First-principles data

Crystal, Case, Theory, Remark, Result
α-Si3N4, "Ir substituting for Si, 6c site, 4-fold coordinated by nitrogen, average site–N distance 1.74 Å", r²SCAN with HSE06 band edges, "spin-orbit coupling matters here, and is left out; less sure for a partly filled d or f shell; the host's gap may be too narrow", transition level above valence band (+1/0) 2.30 eV; transition level below conduction band (+1/0) 3.83 eV; transition level above valence band (0/-1) 3.39 eV; transition level below conduction band (0/-1) 2.74 eV
reaction Mo(CH2CHCH2)Cp(CO)2* + H* → MoCp(CO)2* + CH3CHCH2* on Mo(110) precovered with 11.4 H per nm², surface cell area 1.75 nm², rev-vdW-DF2, "this method missed its lab check on clean surfaces' barriers; an adsorbed state may be short-lived; the path may rise further; only an estimate, as no saddle converged", activation barrier from the separately adsorbed reactants 2.38 eV
gas-phase reaction V(NtBu)(OtBu)3 → V(NtBu)(OtBu)2 + OtBu, -, ωB97M-V//PBE0-D3(BJ), not checked against measurements, bond dissociation enthalpy at 298 K 337.9 kJ/mol; Gibbs energy of reaction at 298 K and 1 bar 270 kJ/mol; Gibbs energy of reaction at 500 K and 1 bar 223 kJ/mol; Gibbs energy of reaction at 700 K and 1 bar 176 kJ/mol
amorphous indium gallium zinc oxide with an atomic ratio of In:Ga:Zn = 1:3:2, "O atom (bonded to 1 In, 1 Ga and 1 Zn; 3.11 Å from the defect) at an O vacancy holding two H (charge 0; as two H on metals; the missing O was bonded to 2 In, 1 Ga and 1 Zn; nearest metals In at 1.6 Å, Ga at 1.8 Å, Zn at 2.7 Å, In at 3.3 Å and Ga at 3.8 Å)", LAK on r²SCAN geometries, such values missed their lab check; a learned potential made the glass; the structure isn't a minimum in HSE06; includes a lasting rearrangement of the glass, quadrupole coupling C_Q of ¹⁷O 4.49 MHz
amorphous-phase SiO2, one N2 molecule, transition-state theory on r²SCAN on r²SCAN+rVV10 geometries, not checked against measurements; a learned potential made the glass; uncertain by an order of magnitude or more, "log10 of the permeability in mol/(m s Pa) (dilute gas, 25 °C, median over 5 cells) -34.2; log10 of the permeability in mol/(m s Pa) (dilute gas, 200 °C, median over 5 cells) -27.1; log10 of the permeability in mol/(m s Pa) (dilute gas, 400 °C, median over 5 cells) -23.5; log10 of the permeability in mol/(m s Pa) (dilute gas, 900 °C, median over 5 cells) -19.7"
Ni on S's site in free-standing monolayer 2H-WS2, -, r²SCAN+rVV10 with spin–orbit coupling, such values missed their lab check, transition level above valence band (0/-1) 1.71 eV; transition level below conduction band (0/-1) 0.00 eV; transition level relative to the vacuum level (0/-1) -4.01 eV
gas-phase reaction TaEtF4 → TaHF4 + C2H4, -, PBE0-D3(BJ), not checked against measurements, reaction enthalpy at 298 K 153.1 kJ/mol; reaction entropy at 298 K and 1 bar 146 J/(mol K)
tetragonal P42/nmc ZrO2 with Gd substituting 12.5% of the cation sites and F substituting 6.25% of the anion sites, "fully relaxed, single Zr28Gd4O60F4 SQS", HSE06, "the same calculation in r2SCAN+rVV10 missed its lab check; the tetragonal cell is distorted, and is tetragonal only on average", mean static permittivity (at fixed strain) 42.0; lowest principal static permittivity (at fixed strain) 21.3; middle principal static permittivity (at fixed strain) 47.5; highest principal static permittivity (at fixed strain) 57.3